DFT results

amorphous In2O3, O atom (bonded to 4 In; 3.72 Å from the defect) at an O vacancy with one H 2.6 Å away (charge -1; as H on metal; the missing O was bonded to 4 In; the metals nearest to the vacant site are In at 1.8 Å, In at 2.1 Å, In at 2.3 Å, In at 3.0 Å and In at 3.9 Å) / r2SCAN meta-GGA (remark: not checked against measurements; a learned potential made the glass; it may ionize in a larger cell; metals trap two of the electrons, and in HSE06 such forms are almost never as stable as charge +1; without the cell's charged background, about 0.2 eV higher per unit of positive charge; with the core hole its sign may differ) / initial-state O 1s binding-energy shift (relative to its element's mean in the defect-free film) 0.34 eV / initial-state O 1s binding-energy shift (relative to the same atom without the defect) -0.15 eV
vanadium nitride (space group P-6m2, no. 187), Zn diffusing by the vacancy mechanism, on the V sublattice, in a pair with one V vacancy / r2SCAN meta-GGA (remark: a structure wasn't relaxed in its final electronic state) / Bader charge of Zn (in the lowest state) 1.09 e / magnetic moment of Zn (in the lowest state) 0.05 μB / relaxation volume (in the lowest state) 0.6 Å³ / shortest Zn-N distance (in the lowest state) 2.08 Å / shortest Zn-V distance (in the lowest state) 2.61 Å
bare Pd(111) surface, O atom (in O2; bonded to O, and to Pd of the surface) of reacted O3 (split into O2 (on Pd) and O (on Pd)), areal coverage of 0.95 per square nanometer / RPBE ΔSCF on r2SCAN+rVV10 geometries (remark: other products may be lower) / core-level O 1s binding energy (from the Fermi level, calibrated to one measured line) 530.68 eV
Si2N2O (space group Cmc21), C on N's site next to P on Si's site, charge -1, spin 1/2, about C1 symmetry, nucleus: P with 1 C at 1.71 Å, 1 O at 1.74 Å and 2 N at 1.74 to 1.86 Å, part of the defect and with the most spin / r2SCAN on HSE06 geometries (remark: this charge is never the stable one) / net spin on the atom (in its Voronoi cell) 0.457 electrons
gaseous TaO(OH)(OtBu)2, name: bis(tert-butoxo)(hydroxo)oxotantalum / B2GP-PLYP-D3(BJ)//ωB97X-D3(BJ) (remark: not checked against measurements) / vertical ionization energy 9.83 eV / adiabatic ionization energy 9.31 eV
a single Cr adatom on bare β-Si3N4(0001) / DFT (PBEsol) (remark: the same calculation in r2SCAN+rVV10 missed its lab check on metal adatoms; the adatom is metastable, as it's lower once it enters or rearranges the surface; it lies within the top layers, so is no ordinary adatom; functionals disagree on its spin; the surface is metastable, as it has a lower form) / adsorption energy from the free atom (negative if bound) -4.418 eV
HfO2(-111) (monoclinic, chlorinated surface, 9.2 Cl/nm²), reaction Hf* + 4 Cl* + 3 Hacnac(g) → Hf vacancy + HfCl(acnac)3(g) + 3 HCl(g) (acnac = 4-iminopent-2-en-2-olate) at a top Hf atom (originally bonded to 4 O and 3 Cl), 1.31 nm^2 surface supercell / HSE06-D3(BJ)//r2SCAN+rVV10 (remark: r2SCAN+rVV10 missed its lab check on which materials etch; includes the strain of a crowded layer; may include a rearrangement of the surface) / overall reaction energy per atom removed 1.63 eV
(101) face of alpha-cristobalite SiO2 with 2.4 O-bound trimethylsilyl groups and 2.4 OH groups per square nanometre, S atom (in O2S; bonded to 2 O, and to C of the surface) of reacted SO2 (turned into CH3O2S (with CH3 from the slab, on Si)), areal coverage of 0.61 per square nanometer / r2SCAN ΔSCF on r2SCAN+rVV10 geometries (remark: its lab check passed, but had no case like this; one of several forms of this termination; other products may be lower) / core-level S 2p3/2 binding energy (from the vacuum level of the adsorbate-free surface, calibrated to one measured line) 171.44 eV
Mo_Al at the (211) twin boundary in θ-CuAl2, Al substitutional site, 2.8 Å off the boundary plane, 1 solute/0.74 nm² / r2SCAN meta-GGA (remark: not checked against measurements) / segregation energy from a substitutional site in bulk CuAl2 (negative if bound) -0.26 eV
SnSe2 monolayer supported on a polar α-In2Se3-like Al2Se3 monolayer, (1×1)/(1×1) cell, lattice mismatch taken up by the polar layer, its dipole and fourfold-coordinated side facing SnSe2 / HSE06 on r2SCAN+rVV10 geometries (remark: not checked against measurements) / calculated band gap 0.4 eV
silicon carbide (space group P63mc, no. 186), wurtzite-type, stretched along [2-1-10] with transverse and shear stresses relaxed to zero / RPBE / true tensile stress (at 1% tensile strain) 4.51 GPa / true tensile stress (at 2.5% tensile strain) 10.8 GPa / true tensile stress (at 5% tensile strain) 20.3 GPa / true tensile stress (at 7.5% tensile strain) 28.4 GPa / true tensile stress (at 10% tensile strain) 35.4 GPa / true tensile stress (at 12.5% tensile strain) 41.1 GPa
titanium trialuminide (space group I4/mmm, no. 139), Ir diffusing by the vacancy mechanism, starting from Ir_Al + V_Al, lowest-energy pair with Ir moved to the Ti site / optB86b-vdW on r2SCAN geometries (remark: the same calculation in r2SCAN missed its lab check) / activation energy of diffusion at a fixed vacancy concentration 0.93 eV